Crystal; System; Functional; Remark; Result
bare NiSi(010), in the setting Pnma, whose b is the shortest axis; "surface Ni atom (bonded to 4 Si, and to C of the adsorbate; 0.3 Å above the adsorbate-free surface's top heavy atom) beside intact adsorbed CO, coverage 0.89 per nm²"; r²SCAN on r²SCAN+rVV10 geometries; "the thin slab distorts; the surface is metastable, as it has a lower form"; "Bader charge of Ni (ground state) -0.26 e; Bader charge of Ni (with the core hole, counting its charge) 0.04 e"
bare NiAl(110); "surface Ni atom (bonded to H, 6 Al and 4 Ni, and to Si of the adsorbate; level with the adsorbate-free surface's top heavy atom; one of 2 alike) beside intact adsorbed SiH3(NiPr2), coverage 1.08 per nm²"; r²SCAN on r²SCAN+rVV10 geometries; partly dissociated, with a bond stretched by over 18%; "Bader charge of Ni (ground state) -1.34 e; Bader charge of Ni (with the core hole, counting its charge) -0.56 e; range of the initial-state Ni 2p3/2 shifts over the like atoms (highest less lowest) 0.11 eV"